First-principles data

compound & space group & system & theory & remark & result \\
\hline
In-Ga-Zn oxide (amorphous, 4:2:3 metal atomic ratio) & - & Zn atom (bonded to 4 O at 1.93 to 1.99 Å), defect-free, quenched sample 4 & HSE06 on r2SCAN geometries & such values missed their lab check; a learned potential made the glass & C_Q (e²qQ/h) of ⁶⁷Zn 20.1 MHz \\
electron-induced dipolar dissociation of gaseous CHF$_{2}$CF$_{2}$ into CHF$_{2}$⁺ and CF$_{2}$⁻ & - & parent molecule: 1,1,2,2-tetrafluoroethyl radical & B2GP-PLYP-D3(BJ)//ωB97X-D3(BJ) & not checked against measurements & 0 K thermochemical threshold energy 10.80 eV \\
WC & P-6m2, no. 187 & isolated 4.97 nm thick (0001) slab, 35 atomic layers, both faces W-terminated, 300 K, current along [1-100] & PBEsol on rescaled r2SCAN geometries & not checked against measurements & Sharvin conductance per unit width 20.8 G₀/nm; ballistic conductance per unit area 0.325 ×10¹⁵ S/m²; ballistic conductance per area normalized to the bulk value 1.07; conductivity relative to bulk at the same constant relaxation time 1.08 \\
rutile SnO$_{2}$ & - & $\mathrm{Ta_{Sn}}$–$\mathrm{v_{Sn}}$ complex, charge -3 & r²SCAN & such values missed their lab check & ΔE$_{B}$(O 1s) relative to the perfect crystal (initial state, mean of 2 atoms 1.4 Å from the defect centre) -1.46 eV; O 1s BE(defective) − BE(pristine), initial state only, 2-atom mean for the lower-valued of 2 kinds of site at 2.6 Å from the defect centre -2.27 eV; oxygen 1s initial-state chemical shift in binding energy, referenced to the perfect lattice and averaged over the 2 atoms in the higher-valued of 2 distinct sets lying 2.6 Å from the centre of the defect -0.85 eV; O 1s BE(defective) − BE(pristine), initial state only, 2-atom mean for the lower-valued of 2 kinds of site at 3.5 Å from the defect centre -2.66 eV; oxygen 1s initial-state chemical shift in binding energy, referenced to the perfect lattice and averaged over the 2 atoms in the higher-valued of 2 distinct sets lying 3.5 Å from the centre of the defect -0.98 eV; O 1s binding energy shift relative to defect-free bulk in the initial-state approximation (single atom 4.0 Å from the defect centre) -0.89 eV \\
gas-phase dissociative ionization e⁻ + GaMe(OSiMe3) → GaMe + OSiMe3⁺ (rearranged) + 2 e⁻ & - & - & B2GP-PLYP-D3(BJ)//ωB97X-D3(BJ) & not checked against measurements & 0 K thermochemical threshold energy 9.14 eV \\
4H-SiC(0001), with one OH on each top Si atom & - & reaction O-H* + SiMe3(NMe2) → O-SiMe3* + HNMe2 (first ligand exchange), 0.98 nm² cell & ωB97M-V//r2SCAN+rVV10 with a CCSD(T) cluster correction & not checked against measurements; on the hexagonally stacked one of this polytype's two terraces & reactant adsorption energy (negative if bound) -0.66 eV; reaction energy from separated reactants to separated products -0.52 eV; ΔE$_{rxn}$ from the separated reactants to the adsorbed products, prior to desorption -1.14 eV; product desorption energy 0.62 eV \\
low-density a-InGaZnO$_{4}$ (ρ = 4.75 g/cm³) & - & O atom (bonded to 2 In and 2 Ga; 3.50 Å from the defect) at an O vacancy (charge +2; the missing O was bonded to 3 In; nearest metals In at 2.3 Å, In at 2.5 Å, In at 2.7 Å, Ga at 3.2 Å and Ga at 3.6 Å) & r²SCAN & such values missed their lab check; a learned potential made the glass & ¹⁷O quadrupolar coupling constant C_Q 3.20 MHz; asymmetry η$_{Q}$ of the quadrupole coupling tensor 0.48 \\
diamond cubic Si & Fd-3m, no. 227 & $\mathrm{Sc_{i}}$, in its lowest form at each charge & DD-r2SCAN & - & relaxation volume ΔV$_{rel}$ of the +2 charge state, Fermi energy at the valence band edge 16.2 Å^3; relaxation volume in charge state +2 with the Fermi level at the conduction band minimum 10.7 Å^3; change in formation energy per unit tensile biaxial strain in the (001) plane for charge state +2 with the Fermi level at the valence band maximum -127 meV/%; dE_f/dε for uniaxial stress ∥ [110] (ε > 0 in tension, q = +2, E$_{F}$ = E$_{VBM}$, min. over orientations) -61 meV/%; formation energy change per unit tensile strain under [110] uniaxial stress, highest value over orientations, q = +2, E$_{F}$ at the valence band maximum -57 meV/% \\
the gas-phase reaction ZrI4 + H2S → ZrI3(SH) + HI & - & - & transition-state theory on ωB97M(2)//PBE0-D3(BJ) & not checked against measurements; the barrier from the reactants' complex may be much higher & log10(k$_{obs}$/s⁻¹) under pseudo-first-order conditions, 100 Pa co-reactant, 200 °C -4.9; log10(k$_{obs}$/s⁻¹) under pseudo-first-order conditions, 100 Pa co-reactant, 300 °C -3.5; log10(k$_{obs}$/s⁻¹) under pseudo-first-order conditions, 100 Pa co-reactant, 400 °C -2.4 \\
YCuSi & P63/mmc & r2SCAN structure & r2SCAN+SOC & - & ballistic-limit conductance per cross-sectional area, current crossing the (0001) plane 0.233 ×10¹⁵ S/m²; ballistic-limit conductance per cross-sectional area, current crossing the (10-10) plane 0.294 ×10¹⁵ S/m²; ballistic-limit conductance per cross-sectional area, current crossing the (11-20) plane 0.297 ×10¹⁵ S/m²; ballistic-limit conductance per cross-sectional area, current crossing the (10-11) plane 0.285 ×10¹⁵ S/m² \\
5-layer stack of WS2 in AbA BaB AcA CaC AcA stacking & - & sites lettered from the bottom, anions in capitals & r2SCAN+rVV10 & - & a (fixed at the monolayer value) 3.173 Å \\
gaseous AgCp & - & name: (cyclopentadienyl)silver & binary-encounter-Bethe (BEB) theory on Hartree-Fock orbitals with an ωB97M-V threshold & not checked against measurements; Hartree-Fock's electronic state may differ from DFT's & electron collisional ionisation rate coefficient in a Maxwellian plasma with kT_e = 2 eV 1.5e-15 m³/s; electron collisional ionisation rate coefficient in a Maxwellian plasma with kT_e = 3 eV 7.4e-15 m³/s; electron collisional ionisation rate coefficient in a Maxwellian plasma with kT_e = 5 eV 3.3e-14 m³/s; electron collisional ionisation rate coefficient in a Maxwellian plasma with kT_e = 10 eV 1.4e-13 m³/s \\